At the DFT (PBEsol) level, a neutral N vacancy (next to 4 Hf and 2 Ti) in HfTiN2 [P4/mmm] (32-atom cell, from the pure elements) shows a formation energy E_f of 3.66 eV. At the DFT (PBE) level, a neutral Si vacancy defect in NbSiC₂ [P6₃mc] (pure-element reservoirs, 32-atom supercell) (remark: doubtful: it includes the strain energy of another functional's geometry) shows a formation energy E_f of 4.05 eV.